Calculated properties

[HSE06 on r2SCAN geometries] a-InGaZnO4 at a low density of 4.75 g/cm³, Ga atom (bonded to 4 O; 3.34 Å from the defect) at interstitial H (charge +1; as a hydroxyl; nearest metals Ga at 2.4 Å, Zn at 2.5 Å, Zn at 2.7 Å, Zn at 2.7 Å and Zn at 3.2 Å) (remark: such values missed their lab check; a learned potential made the glass): ⁷¹Ga QCC (C_Q) = 14.8 MHz
[HSE06-D3(BJ)//r2SCAN+rVV10] alpha-cristobalite SiO2 (101) surface, single silanol coverage 4.9 /nm², reaction O-Hf(OEt)3* + H2O → O-Hf(OH)(OEt)2* + EtOH (co-reactant's ligand exchange; following O-H* + Hf(OEt)4 → O-Hf(OEt)3* + EtOH; the grafted Hf is bonded to one O and one OH of the surface), 1.63 nm² cell (remark: not checked against measurements): reactant adsorption energy (negative if bound) = -0.79 eV, energy of reaction between isolated reactants and isolated products = 0.41 eV, E(separated products, best site found) − E(separated reactants) = 0.11 eV, reaction energy ΔE, separated reactants → adsorbed products (before desorption) = -0.65 eV, energy cost of desorbing the gaseous product from the surface = 1.07 eV